Computed values

When the (11-20) surface plane of TiSiC<sub>2</sub> (P3m1) (4.9 Å thick) is calculated with LDA (remark: doubtful: it includes the strain energy of another functional's geometry), the γ<sub>surf</sub> is 2.5 J m-2.
When the (110) surface of Cd2SSe (P4/mmm) (5.5 Å film) is calculated with PET-OMAD-S (machine-learned potential), the γ<sub>surf</sub> is 0.3 J m-2.
When the (110) surface plane of cubic dimagnesium stannide (4.8 Å thick) is calculated with PBEsol, the γ<sub>surf</sub> is 0.6 J m-2.
We ran PET-OMAD-S (machine-learned potential) on the (001) surface of MnP-type PdSi (Pnma) (9.1 Å film) and found that its γ<sub>surf</sub> is 1.7 J m-2.
When the (100) surface plane of B11 AgTi (P4/nmm) (10.1 Å thick) is calculated with LDA (remark: doubtful: it includes the strain energy of another functional's geometry), the γ<sub>surf</sub> is 2.0 J m-2.
When the (100) surface of rutile VO2 (P42/mnm) (4.5 Å film) is calculated with r2SCAN (remark: doubtful: it includes the strain energy of another functional's geometry), the γ<sub>surf</sub> is 0.9 J m-2.
When the (001) surface of pyrite-type PtBi2 (Pa-3) (6.7 Å film) is calculated with PBE (remark: doubtful: it includes the strain energy of another functional's geometry), the γ<sub>surf</sub> is 0.6 J m-2.
We ran PBE+D3 on the (11-20) surface plane of CaSr<sub>2</sub>F<sub>6</sub> (P-3m1) (5.9 Å thick) and found that its γ<sub>surf</sub> is 0.8 J m-2.
We ran SevenNet-0 (machine-learned potential) on the (0001) surface plane of Ru<sub>3</sub>Re (P6<sub>3</sub>/mmc) (6.4 Å thick) and found that its γ<sub>surf</sub> is 2.6 J m-2.
We ran LDA on the (110) surface plane of PbMg (P4/mmm) (15.7 Å thick) and found that its γ<sub>surf</sub> is 0.6 J m-2.
When the (110) surface plane of rocksalt magnesium monosulfide (Fm-3m) (9.2 Å thick) is calculated with r2SCAN+D3(BJ) (remark: doubtful: it includes the strain energy of another functional's geometry), the γ<sub>surf</sub> is 1.3 J m-2.
When the (110) surface plane of AlCo<sub>2</sub>Nb (P4/mmm) (5.9 Å thick) is calculated with LDA (remark: doubtful: it includes the strain energy of another functional's geometry), the γ<sub>surf</sub> is 2.8 J m-2.
We ran SevenNet-0 (machine-learned potential) on the (0001) surface plane of corundum-type dititanium trioxide (R-3c) (9.3 Å thick) and found that its γ<sub>surf</sub> is 1.1 J m-2.
When the (100) surface of HfSiO4 (I-4m2) (3.7 Å film) is calculated with SevenNet-0+D3(BJ) (machine-learned potential), the γ<sub>surf</sub> is 0.8 J m-2.
We ran PBE on the (110) surface plane of zincblende titanium(IV) carbide (8.3 Å thick) and found that its γ<sub>surf</sub> is 2.0 J m-2. As measured, TiC (Fm-3m) has a mean surface energy of 1.19 J/m² (polycrystal).
We ran PBEsol on the (11-20) surface plane of Zn<sub>2</sub>STe (P3m1) (8.1 Å thick) and found that its γ<sub>surf</sub> is 0.2 J m-2.
We ran LDA on the (11-20) surface of Mg4SSe3 (R3m) (8.2 Å film) and found that its γ<sub>surf</sub> is 0.6 J m-2.
We ran WC on the (001) surface plane of BiS<sub>2</sub> (bismuth disulfide) (C2/m) (22.0 Å thick) (remark: doubtful: it includes the strain energy of another functional's geometry) and found that its γ<sub>surf</sub> is 0.3 J m-2.
We ran PBE on the (100) surface plane of SnSi<sub>2</sub>C<sub>3</sub> (Imm2) (9.7 Å thick) and found that its γ<sub>surf</sub> is 2.3 J m-2.
When the (11-20) surface plane of TaScC<sub>2</sub> (R-3m) (7.9 Å thick) is calculated with PBE (remark: doubtful: it includes the strain energy of another functional's geometry), the γ<sub>surf</sub> is 3.2 J m-2.
We ran revPBE on the (110) surface plane of PdTiSi<sub>2</sub> (Pmc2<sub>1</sub>) (8.8 Å thick) (remark: doubtful: it includes the strain energy of another functional's geometry) and found that its γ<sub>surf</sub> is 0.9 J m-2.
We ran r2SCAN on the (010) surface plane of MoWO<sub>5</sub> (Amm2) (9.3 Å thick) (remark: doubtful: it includes the strain energy of another functional's geometry) and found that its γ<sub>surf</sub> is 0.9 J m-2.
We ran PBE on the (010) surface plane of Ga<sub>3</sub>InAs<sub>4</sub> (Cm) (6.1 Å thick) (remark: doubtful: it includes the strain energy of another functional's geometry) and found that its γ<sub>surf</sub> is 0.5 J m-2.
When the (001) surface of TaAs2 (C2/m) (6.7 Å film) is calculated with MACE-MPA-0+D3(BJ) (machine-learned potential), the γ<sub>surf</sub> is 2.3 J m-2.
We ran PBE on the (001) surface plane of rocksalt chromium(II) telluride (11.4 Å thick) and found that its γ<sub>surf</sub> is 0.3 J m-2.
When the (11-20) surface plane of Al<sub>2</sub>CS (R-3m) (4.8 Å thick) is calculated with PBEsol (remark: doubtful: it includes the strain energy of another functional's geometry), the γ<sub>surf</sub> is 1.8 J m-2.
We ran PBE on the (100) surface plane of NiFeB<sub>2</sub> (Pmn2<sub>1</sub>) (4.6 Å thick) (remark: doubtful) and found that its γ<sub>surf</sub> is 2.9 J m-2.
When the (101) surface plane of Bi<sub>2</sub>O<sub>2</sub>Te (bismuth oxytelluride) (I4/mmm) (11.4 Å thick) is calculated with SevenNet-l3i5 (machine-learned potential), the γ<sub>surf</sub> is 0.3 J m-2.
We ran r2SCAN on the (11-20) surface plane of NbAlN<sub>2</sub> (R-3m) (5.8 Å thick) and found that its γ<sub>surf</sub> is 2.9 J m-2.
We ran PET-OMat-S (machine-learned potential) on the (001) surface plane of HfZrO<sub>4</sub> (hafnium zirconate) (P2<sub>1</sub>/c) (5.4 Å thick) and found that its γ<sub>surf</sub> is 1.2 J m-2.
We ran PBE on the (111) surface plane of bcc elemental iron (9.0 Å thick) and found that its γ<sub>surf</sub> is 2.8 J m-2. In experiments on Fe (Im-3m), the mean surface energy is 1.95 J/m² (in ultra high vacuum or helium).
We ran PBEsol on the (110) surface plane of TaZrC<sub>2</sub> (P4/mmm) (6.9 Å thick) (remark: doubtful: it includes the strain energy of another functional's geometry) and found that its γ<sub>surf</sub> is 1.8 J m-2.